DFT results

As2S5 (C2/c, #15), selenium dopant on a sulfur site (site 2 of 3), 1-in-20 replacement / LDA (remark: doubtful: it includes the strain energy of another functional's geometry) / substitutional energy 0.2 eV
PuGe3 (P4/mmm), Y substituting for Pu, 1 in 8 / PBEsol / substitutional energy 0.4 eV
monoclinic ZrO2, silicon dopant on an oxygen site (3-fold site), 1-in-16 replacement / r2SCAN+D3(BJ) / substitutional energy 9.7 eV
P4N3Cl11 (R3), O substituting for N, 1 in 6 / PBEsol+D3 (remark: doubtful: it includes the strain energy of another functional's geometry) / substitutional energy -0.5 eV